At the rev-vdW-DF2 level, Al-terminated RuAl(100) with subsurface interstitial N (most stable subsurface site within 2.15 Å of the surface, 1.4 N per nm²) (remark: this method missed its lab check on pure metals) shows a solution energy of nitrogen with respect to gaseous NH₃ less 3/2 H₂ (exothermic negative) of 1.91 eV and a relative energy vs. surface N of 1.76 eV.
According to DFT (r2SCAN), He migration by the interstitial mechanism in Mo (space group Im-3m) (path: the lowest for long-range travel) (remark: the same calculation in PBEsol missed its lab check) has a migration volume (positive if pressure raises the barrier) of 0.2 Å3, a strain derivative of the migration barrier for biaxial strain in the (110) plane (tensile positive), minimum over orientations of -37 meV/%, a highest slope of migration energy vs. tensile biaxial strain in the (110) plane among hop orientations of 11 meV/%, a smallest signed change in migration barrier per unit tensile strain over all orientations, uniaxial stress along [100] of -13 meV/% and a (∂E_m/∂ε)_max over orientations, uniaxial stress along [100], tension positive of 4 meV/%.
At the RPBE level, a single W adatom on the Pd(111) surface (remark: the same calculation in r2SCAN+rVV10 missed its lab check on barriers; the program warned about an electronic state; the slab's magnetism may be an artefact) shows a surface migration energy by the hopping mechanism, easiest direction of 0.102 eV.
At the ωB97M-V//ωB97X-D3(BJ) level, the gas-phase dissociation nOctSH⁻ (in loosely held pieces) → CH3CH2CH2CH2CH2CH2CH2CH2 + SH⁻ (parent molecule: 1-octanethiol) (remark: not checked against measurements; the ion is at best metastable) shows a dissociation energy D_0 of 0.40 eV.
At the HSE06 (relaxed in HSE06) level, O-site vacancy in amorphous quaternary In–Ga–Zn–O, In:Ga:Zn = 1:2:1 (mean across sites, E_F at CBM, reservoir ½O₂) (remark: a learned potential made the glass; not checked against measurements) shows a charged-state formation energy (q = +2) of 4.04 eV and a charged-state formation energy (q = 0) of 3.59 eV.
At the RPBE on rescaled r2SCAN geometries level, the H–vacancy complex in W (space group Im3̄m, cubic) (H adjacent to 5 W, relative to the vacancy-free host and H₂ gas) (remark: not checked against measurements) shows a solution energy without ZPE correction of 3.08 eV.
At the optB88-vdW on rev-vdW-DF2 geometries level, an ordered monolayer of the alcohol C12H26O (R-OH → RO* + H*, R = dodecyl, H* on a surface anion) on bare monoclinic ZrO₂(1̄11) substrate (Γ = 4.51 molecules nm⁻², 2/cell) (remark: this kind of calculation missed its lab check; such changes were mostly too negative; protons moved, so the layer isn't quite the equation's product) shows a Φ_coated − Φ_uncoated (step in E_vac at zero band bending) of -1.47 eV.
At the r2SCAN+rVV10 level, Si:HfO₂ in the non-polar Pbcn phase, 6.25% Si on cation sites (-2% biaxial strain relative to the polar phase's (001) plane, lowest-energy orientation for this phase, one Hf₃₀Si₂O₆₄ SQS cell) shows a unit-cell volume per cation site of 35.37 Å3 and an average in-plane normal stress, (σ_1 + σ_2)/2, tension positive of 1.6 GPa.
According to r2SCAN+rVV10, Li/1H-MoSe₂ free-standing monolayer with one Se2 double vacancy, both Se atoms of a column removed (one Li atom) (relaxed adsorption geometry) has a Bader charge of Li of 0.92 e, a Hirshfeld-partitioned spin magnetization on Li of 0.01 Bohr magnetons, a net magnetic moment (spin) of 1 Bohr magnetons and a shortest Li-Mo distance of 2.95 Å.
At the rev-vdW-DF2//r2SCAN+rVV10 level, W(CO)₆ on hydroxyl-covered monoclinic HfO₂ (1̄11) with μ1-OH, bridging OH and H₂O densities of 2.3, 2.3 and 2.3 nm⁻², respectively (molecular adsorption, coverage 0.76 nm⁻²) (remark: not checked against measurements) shows an adsorption energy, negative when adsorption is favourable of -0.49 eV.
According to r2SCAN-D4//ωB97X-D3(BJ), the gas-phase dissociative electron attachment e⁻ + TaCl4(SMe) → TaCl3(SMe) + Cl⁻ (remark: not checked against measurements) has a thermodynamic threshold energy at 0 K of 0.17 eV.
At the HSE06 on r2SCAN geometries level, an O atom (bonded to 1 In, 1 Ga and 2 Zn; 2.59 Å from the defect) at an O vacancy holding one H (charge +1; as H on metal; the missing O was bonded to 1 In and 2 Ga; nearest metals Ga at 1.9 Å, Ga at 1.9 Å, In at 2.7 Å, Zn at 3.4 Å and In at 3.5 Å) in a-InGaZnO (In:Ga:Zn = 1:3:2) (remark: such values missed their lab check; a learned potential made the glass) shows a ¹⁷O quadrupolar coupling constant C_Q of 2.50 MHz.